Calculated properties

formula, system, theory, remark, VBM depth below vacuum [eV]
ordered In0.5Ga0.5S, ultrathin sheet, r2SCAN+D4, doubtful, 6.51
CdInAlS4, "sheet, two layers, parallel, S over a deeper S", HSE06@PBE, doubtful, 5.74
cadmium chloride, "ultrathin sheet, two monolayers in the same orientation, chlorine above cadmium", SCAN, -, 8.39
WSeTe, "sheet, two layers, turned 180°, Te over W", DFT-r2SCAN, doubtful, 5.48
SiSSe, "sheet, two layers, parallel, Se over Se", LDA+SOC, doubtful, 6.00
ordered In0.5Ga0.5S0.5Se0.5, "ultrathin sheet, two monolayers in the same orientation, selenium above gallium", PBE+D3(BJ), doubtful, 5.87
gallium selenide, "ultrathin sheet, two monolayers in the same orientation, selenium above selenium", DFT-HSE06, -, 6.07
ordered In0.5Ga0.5Te, "ultrathin sheet, bilayer, 0° twist, Te at the hollow site", DFT (LDA), doubtful, 5.16
zirconium disulfide, "ultrathin sheet, 180°-twisted bilayer with S directly above non-interfacial S", PBE+D3(BJ), -, 6.35
Sb2SeTe2, "ultrathin sheet, two monolayers stacked with a 180° twist, selenium above antimony", DFT (LDA), doubtful, 4.75
Bi2SeTe2, ultrathin sheet, PBE+D3(BJ), -, 5.34
tin disulfide, ultrathin sheet, optB88-vdW, -, 6.96
molybdenum ditelluride, ultrathin sheet, HSE06@PBE, -, 4.94
ordered In0.5Ga0.5Se, ultrathin sheet, PBE+D3, doubtful, 5.83
HfSTe, "ultrathin sheet, two monolayers stacked with a 180° twist, sulfur above hafnium", DFT-r2SCAN, -, 5.46
tungsten disulfide, "ultrathin sheet, bilayer, 180° twist, S on top of S", DFT-HSE06, -, 6.06
molybdenum disulfide, ultrathin sheet, LAK, -, 6.17
WSSe, "ultrathin sheet, two monolayers in the same orientation, sulfur above selenium", DFT-PBE, doubtful, 4.26
SrPbPI, "sheet, two layers, parallel, Pb over Sr", r2SCAN+rVV10, "doubtful: the k-points may have missed a band edge, or a crossing of bands", 6.30
ordered InSe0.5S0.5, "ultrathin sheet, two monolayers stacked with a 180° twist, selenium above sulfur", PBE+D3(BJ), doubtful, 6.16
hafnium disulfide, "ultrathin sheet, two monolayers in the same orientation, sulfur above hafnium", DFT (LDA), -, 6.37
MoSe2, "sheet, two layers, turned 180°, Se over Se", vdW-DF, -, 5.55
MoSeTe, "ultrathin sheet, two monolayers stacked with a 180° twist, selenium above molybdenum", DFT (LDA), doubtful, 4.38
Ge2SbBiSe5, "ultrathin sheet, 180°-twisted bilayer with Se directly above non-interfacial Se", DFT-HSE06, doubtful, 5.36
GaTe, "sheet, two layers, parallel, Te over Ga", PBE+D3(BJ), doubtful, 4.87
indium monotelluride, ultrathin sheet, PBEsol+D3, -, 5.43
ScSbTe3, "ultrathin sheet, two monolayers in the same orientation, tellurium above antimony", PBE+D3(BJ), doubtful, 3.45
tungsten diselenide, "ultrathin sheet, two monolayers stacked with a 180° twist, selenium above tungsten", DFT-r2SCAN, -, 5.22
BiSbTe3, sheet, PBE+D3(BJ), doubtful, 5.09
MoSSe, ultrathin sheet, rev-vdW-DF2, doubtful, 5.49
In2TeSe, "sheet, two layers, parallel, Se over a hollow", optB88-vdW, doubtful, 4.71
ordered In0.5Ga0.5Se0.5Te0.5, "ultrathin sheet, two monolayers stacked with a 180° twist, tellurium above selenium", HSEsol, doubtful, 6.22